PdPt$_{3}$Ti$_{4}$ [Fmm2] / PBEsol / volume 15 Å³ per atom
As$_{4}$Mg$_{2}$Sr$_{3}$ [C2/m] / PET-OMat-S (machine-learned potential) / volume 27 Å³ per atom
CoFeSb$_{2}$Ti$_{2}$ [I$\bar{4}$2d] / PET-OMat-S (machine-learned potential) / volume 17 Å³ per atom
cubic cesium hexabromohafnate / r2SCAN+rVV10+SOC / volume 35 Å³ per atom
O$_{6}$Si$_{2}$W [C2/c] / PET-OMat-S (machine-learned potential) / volume 13 Å³ per atom
CaPPd [Amm2] / PET-OMat-S (machine-learned potential) / volume 20 Å³ per atom
CoFe$_{4}$Mn$_{2}$Ni$_{5}$ [Pmm2] / PBEsol / volume 11 Å³ per atom
PtRh$_{4}$ [I4/m] / r2SCAN / volume 14 Å³ per atom
AlAs$_{8}$Ga$_{3}$Sr$_{6}$ [P1] / HSE06 / volume 27 Å³ per atom
CaCu3SiGe3O12 [R-3] / r2SCAN+rVV10 / volume 9 Å³ per atom
Al$_{2}$AuZr$_{2}$ [P4/mbm] / PBEsol / volume 18 Å³ per atom
Pt$_{2}$Rh$_{2}$Ti$_{3}$ [C2/m] / PET-OMat-S (machine-learned potential) / volume 15 Å³ per atom
Mo2SiGe3 [Cm] / r2SCAN / volume 15 Å³ per atom
AlNi$_{4}$ [I4/m] / r2SCAN / volume 11 Å³ per atom
Zr4AlIn [Amm2] / MACE-MPA-0 (machine-learned potential) / volume 21 Å³ per atom
As$_{8}$HgMg$_{2}$Si$_{4}$Zn [Pm] / r2SCAN / volume 23 Å³ per atom